DFT results

near-interfacial V_O defect with one H atom added, a-SiO₂ on a-InGaZnO₄, model #2 (a-SiO₂ side of interface 1, d = 1.7 Å) was studied in hybrid DFT (HSE06) (remark: one site in one model; a nearby site is lower; a lower state of another sort isn't counted; includes a wider rearrangement of the stack; the passivant doesn't stay bonded at the defect; not checked against measurements), where its binding energy (positive if bound) relative to a free H atom (charge +1 before and after) equals 3.49 eV.

oxygen-vacancy–hydrogen complex near the interface of an amorphous Al₂O₃ film on amorphous InGaZnO₄ (a-Al₂O₃ side of interface 2, d = 2.0 Å) was studied in hybrid DFT (HSE06) (remark: one site in one model; a lower structure may be missing; the passivant doesn't stay bonded at the defect; includes a wider rearrangement of the stack; not checked against measurements), where its binding energy (positive if bound) relative to a free H atom (charge +2 before and after) equals 1.16 eV.